Computed values

low-density non-crystalline InGaZnO4 (mass density 5.53 g/cm³), Ga atom (bonded to 4 O; 3.02 Å from the defect) at an O vacancy (charge +2; the missing O was bonded to 2 In and 2 Ga; nearest metals In at 2.3 Å, Ga at 2.5 Å, In at 2.6 Å, Ga at 3.0 Å and Ga at 3.3 Å) by r2SCAN meta-GGA (remark: such values missed their lab check; a learned potential made the glass) → ⁷¹Ga quadrupole coupling C_Q (eQV_zz/h) 21.7 MHz, asymmetry parameter η of the electric field gradient tensor 0.46